Calculated properties

## LaNiGa5 in P4/mmm
SevenNet-0 (machine-learned potential) results
bulk modulus: 76 GPa

## SrCaS2O8 in R-3, uniaxial strain ∥ [0001]: -1.6%
DFT-HSE06 results
volume: 13 Å³ per atom

## Ta4PtCu3Al4 in Amm2, pressure: 10 GPa
EAM (force field) results
volume: 15 Å³ per atom

## RbKZnTe in F-43m, constrained to the RbKHgTe lattice
DFT-PBEsol results
hole mass (harmonic mean over directions): 0.524 m_e
shear modulus (Hill average): 8.65 GPa
Young's modulus (Hill average): 21.69 GPa
elastic constant C11: 22.01 GPa
elastic constant C12: 10.97 GPa

## LuZn2SbO6 in R3
DFT-HSE06 results
remark: doubtful: it includes the strain energy of another functional's geometry
formation energy: -2.1 eV per atom

## SrMnNiSi2 in C2
DFT-PBEsol results
formation energy: -0.5 eV per atom

## CrTe3 (chromium tritelluride) in P21/m
DFT-HSE06 results
net magnetic moment: 0.5 μB per atom

## Ti2Ag2CoCuAl2 in P-4m2
PET-OMat-S (machine-learned potential) results
remark: without LO-TO splitting
highest zone-center phonon frequency: 288 cm⁻¹

## Ir3Ni4 in Imm2
PBEsol+DMFT results
largest lasting moment of a d shell in the paramagnet: 0.261 μB
largest instantaneous moment of a d shell: 1.062 μB
mass enhancement of the quasiparticles: 1.523

## BaBi2HfO6 in R3
DFT-r2SCAN results
remark: doubtful: the cell is unstable against strain in DFT
elastic constant C11: 111.3 GPa
elastic constant C12: 138.4 GPa
elastic constant C13: 60.38 GPa
elastic constant C33: 101.6 GPa
elastic constant C44: 20.08 GPa

## InAsS4 in I-4
RPA@r2SCAN results
remark: doubtful: it includes the strain energy of another functional's geometry
formation energy: -0.4 eV per atom

## In5P2N2Sb in C2
MACE-MPA-0 (machine-learned potential) results
bulk modulus: 72 GPa

## HgI in I4/mmm, at 1 GPa
DFT (LDA) results
mean electron effective mass: 0.18 electron masses

## CsKNaP in P-3m1
SevenNet-l3i5 (machine-learned potential) results
bulk modulus: 17 GPa

## orthorhombic zinc germanium nitride in Pna21, uniaxial strain ∥ [100]: +1.5%
DFT-PBEsol results
hole mass (harmonic mean over directions): 0.556 m_e
energy relative to the unstrained cell: 1.923 meV/atom
uniaxial stress, positive in tension: 3.938 GPa

## Ba6ZrO8 in Fm-3m
GW (G₀W₀@HSE06) results
calculated band gap: 4.3 eV

## Ag9InSn2 in P-6m2
PET-OMat-S (machine-learned potential) results
volume: 20 Å³ per atom

## W3S2Se2Te2 in P3m1, P3m1 ordering, 0% unlike pairs
r2SCAN+D3(BJ) results
volume: 22 Å³ per atom

## Al6GaP4As3 in R3m
B1WC results
calculated smallest direct gap: 2.640 eV

## Li5Co2S4Br in Imm2
DFT-HSE06 results
net magnetic moment: 0.0 μB per atom

## Pt3Pd4 in R3
DFT-PBEsol results
bulk modulus: 241 GPa

## V5P6 in Cmmm
DFT-r2SCAN results
volume: 13 Å³ per atom

## HfNbPtS6 in P3m1, +2% [11-20] uniaxial strain, lateral dimensions fixed
rev-vdW-DF2 results
density of states within about 0.2 eV of the Fermi level: 0.294 states/eV per atom
energy relative to the unstrained cell: 3.590 meV/atom
uniaxial stress, positive in tension: 3.016 GPa

## NbW3Se5Te3 in P3m1, uniaxial strain ∥ [0001]: +3%
MGGAC results
remark: doubtful: the run may have ended in a false, metastable or unconverged electronic or spin state
density of states within about 0.4 eV of the Fermi level: 0.247 states/eV per atom